{"formula": "Au2Cu3Zn3", "sg": "Pmmm", "case": "neutral antisite zinc on the gold sublattice (Zn(Au)), 32-atom cell", "xc": "DFT-r2SCAN", "density of states within about 0.4 eV of the Fermi energy [states/eV per atom]": 0.262}
{"formula": "Sc3AgIn2", "sg": "P4/mmm", "case": "neutral nitrogen interstitial defect (N(i)), 24-atom cell", "xc": "DFT-PBEsol", "density of states within about 0.4 eV of the Fermi energy [states/eV per atom]": 0.733}